Calculated properties

Task: estimate the SevenNet-0 (machine-learned potential) result for Co2Ag2Ir3 (space group Cm) (under biaxial strain of -0.8% in the (001) plane) (remark: doubtful: it relaxed to a cell whose proportions differ from the given one's by over 8%).
Answer: atomic volume 14.6 Å³ per atom

Q: What does GW (G₀W₀@r²SCAN) give for Fe2P2O7 (space group C2/m) (uniaxial strain ∥ [010]: -0.5%) (remark: doubtful: this method may have relaxed the cell to another structure than the given one)?
A: The calculated band-gap energy is 2.72 eV.

Task: estimate the OFR2 result for RuCo2Ni (space group Cm) (remark: doubtful: it includes the strain energy of another functional's geometry).
Answer: E_f 0.14 eV per atom

Task: estimate the r2SCAN result for Hg3Zn2CdSe3Te3 (space group Cm).
Answer: E_f -0.42 eV per atom

Q: What does HSE06 give for Pb2H3Br (space group P-3m1)?
A: The density of states N(E) averaged over approximately EF ± 0.2 eV is 0.011 states/eV per atom.

Q: What does PBEsol+SOC give for RhCo6Pt (space group P-6m2)?
A: The net magnetic moment μ is 1.40 Bohr magnetons per atom.

Task: estimate the HSE06+D3(BJ) result for Nb5O2 (space group I4/mmm).
Answer: calculated band-gap energy 0.00 eV

Q: What does r²SCAN+D3(BJ) give for C4H10N2S4 (space group P21/c) (+4.5% shear strain between [010] and [001])?
A: The calculated band-gap energy is 0.57 eV.